Within r²SCAN, a periodically ordered alloy containing 1 Y_Al per 4 Al lattice sites in AlN (aluminum nitride) (P63mc, no. 186) (B4 parent lattice, cell formula Al3YN4, cell symmetry P3m1, total charge 0, complete (0001) planes of Y, [0001] tensile test under uniaxial stress conditions) (remark: the cell distorts with no load, and only one orientation of that was followed; a plane has slipped, so the cell is no longer wurtzite; on a k-mesh that may miss the band edges) is found to have a theoretical band gap (from the highest filled to the lowest empty level, so zero if the guest adds carriers, at 2.5% tensile strain) of 3.12 eV, a theoretical band gap (from the highest filled to the lowest empty level, so zero if the guest adds carriers, at 5% tensile strain) of 3.12 eV, a theoretical band gap (from the highest filled to the lowest empty level, so zero if the guest adds carriers, at 7.5% tensile strain) of 3.11 eV and a theoretical band gap (from the highest filled to the lowest empty level, so zero if the guest adds carriers, at 10% tensile strain) of 3.01 eV.
Within r²SCAN, an ordered alloy with Ga on 1 of 8 In sites in InP (F-43m) (neutral In7GaP8 cell of symmetry F-43m, in tension along [111], other stresses relaxed) (remark: on a k-mesh that may miss the band edges) is found to have a theoretical band gap (from the highest filled to the lowest empty level, so zero if the guest adds carriers, at 12.5% tensile strain) of 0.00 eV, a theoretical band gap (from the highest filled to the lowest empty level, so zero if the guest adds carriers, at 13.8% tensile strain) of 0.00 eV, a theoretical band gap (from the highest filled to the lowest empty level, so zero if the guest adds carriers, at 15% tensile strain) of 0.00 eV and a theoretical band gap (from the highest filled to the lowest empty level, so zero if the guest adds carriers, at 17.5% tensile strain) of 0.00 eV.